Simulation summary

formula; space group; system; functional; result
RuRh₄; I4/m, No. 87; (001) face, 7.5 Å thick film; PBEsol; work function φ 5.20 eV
Pb7S2Se3Te2; P-1; Sb substituting for Se (site 1 of 2), 1 in 6; r2SCAN; "lattice parameter along the a axis 4.388 Å; lattice parameter b 7.661 Å; cell length c 13.26 Å; average bond length at the dopant site (6 nearest neighbors) 3.125 Å; relative change in mean atomic volume 0.710 %"
KLiHgF₆; P312, No. 149; -; PBEsol; N(E) within ~0.2 eV of E_F 1.131 states/eV per atom
Pb₃Sn₂S₄Se; Imm2, No. 44; neutral Pb self-interstitial (Pbᵢ), 30-atom host supercell; HSE06; "calculated width of the largest electronic gap close to E_F 0.265 eV; calculated occupied-unoccupied gap 0.265 eV"